Calculated properties

Cs3Pr2DyS6 (C2/m, monoclinic)
functional: r2SCAN+rVV10
volume per atom: 30.4 A^3/atom